r2SCAN run on silicon on Ru sites in the RuAl(110) / Ta-terminated WC-type TaN(0001) coincidence interface, solute replacing Ru, d = 1.5 Å from the interface plane, solute density 1/1.51 nm⁻², coincidence cell 6:10, twist 24.7°, ε(TaN) = 1.6%, -0.5% (remark: not checked against measurements; an idealized interface, with no sites tried inside the TaN; the solute has traded sites with a host atom; the solute relaxes over 1 Å off that site) finished: solute segregation energy, referenced to a substitutional site in bulk RuAl (negative values favour segregation) = -0.64 eV
r2SCAN run on Zn substituting for Ru at the Σ5 (310)[001] symmetric tilt grain boundary in CsCl-type RuAl, substituting on the most compressed Ru site, one solute atom per 0.84 nm² (remark: not checked against measurements) finished: solute segregation energy, referenced to a substitutional site in bulk RuAl (negative values favour segregation) = 0.89 eV
PBEsol run on Si substituting for Ru at the coincidence interface of RuAl(110) with Si-terminated 3C-SiC(111), solute coverage 1 atom per 1.64 nm², 13:20 coincidence cell, 16.1° rotation, SiC strained 0.8% and -1.3% (remark: not checked against measurements; an idealized interface, with no sites tried inside the SiC) finished: solute segregation energy to the energetically preferred site from a substitutional site in bulk RuAl (negative if bound) = -0.78 eV
r2SCAN run on Al substituting for Ru at the metastable form of the coincidence interface of RuAl(110) with O-terminated α-quartz SiO2(0001), antisite in place of Ru, 2.6 Å away from the interface plane, areal density one antisite per 1.26 nm², 10:6 cell matching, rotation angle 0°, SiO₂ in-plane strains of 1.1% and -1% (remark: not checked against measurements; an idealized interface, with no sites tried inside the SiO2; the partner has distorted; the clean interface may be only metastable; may not be fully relaxed; the host has moments that may be an artifact; the interface was relaxed in a higher electronic state) finished: solute segregation energy, referenced to a substitutional site in bulk RuAl (negative values favour segregation) = -2.06 eV
r2SCAN run on substitutional Mn on Al sites at the RuAl(110)/TiN(111) interface (Ti-terminated TiN), solute coverage 1 atom per 1.64 nm², 13:21 coincidence cell, 11.3° rotation, TiN strained 1.7% and -1.2% (remark: not checked against measurements; an idealized interface, with no sites tried inside the TiN) finished: solute segregation energy to the energetically preferred site from a substitutional site in bulk RuAl (negative if bound) = -0.05 eV